Simulation summary

Task: estimate the bond-order (force field) result for ordered CdSe₀.₇₅Te₀.₂₅ in P3m1, No. 156 (uniaxially strained by +1.5% along [0001]).
Answer: energy relative to the unstrained cell 1.259 meV/atom and uniaxial stress, positive in tension 0.905 GPa

Task: estimate the DFT (LDA) result for PdP₂ in C2/c, No. 15.
Answer: calculated smallest direct gap 0.572 eV

Task: estimate the DFT-PBE result for Nb₉Fe₂Ni₂Si in I4/mcm, No. 140.
Answer: magnetic moment 0.16 μB per atom

Task: estimate the PET-OMat-S (machine-learned potential) result for ordered Ta₀.₃₇₅Nb₀.₆₂₅P in P3m1, No. 156.
Answer: elastic constant C44 181.6 GPa, Poisson's ratio (Hill average) 0.240, longitudinal speed of sound in a polycrystal 6.572 km/s, transverse speed of sound in a polycrystal 3.845 km/s and elastic Debye temperature 502.6 K